Calculated properties

Task: estimate the HSE06 result for the (100) surface of CuNa2As (space group #63) (Na-terminated, with CuAs beneath, from the bulk band edges).
Answer: electron affinity 1.37 eV

Q: What does r2SCAN give for the (101) surface of Zr3GeO8 (space group #121) (O-terminated, with Zr beneath, from the bulk band edges)?
A: The electron affinity is 1.96 eV.

Q: What does HSE06 give for the (110) surface of Bi2Se3O10 (space group #15) (terminated by half a layer of O, with O and Se beneath, from the bulk band edges)?
A: The electron affinity is 2.93 eV.

Task: estimate the r2SCAN result for the (100) surface of ZnHg2S3 (space group #36) (HgS-terminated, with ZnS beneath, from the bulk band edges).
Answer: electron affinity 5.24 eV

Q: What does HSE06 give for the (110) surface of BiNiDy (space group #216) (BiNiDy-terminated, with BiNiDy beneath, from the bulk band edges) (remark: 4f levels left out)?
A: The electron affinity is 3.29 eV.

Q: What does HSE06 give for the (100) surface of BaFe2(P2O7)2 (space group P-1) (ending in O over half a plane of Ba and P, from the bulk band edges)?
A: The electron affinity is 4.73 eV.

Q: What does r2SCAN give for the (100) surface of KOH (space group P21/c) (ending in H over O, from the bulk band edges)?
A: The electron affinity is -0.64 eV.

Q: What does r2SCAN give for the (021) surface of beta-rubidium oxalate (O-terminated, with Rb beneath, from the bulk band edges)?
A: The electron affinity is 1.98 eV.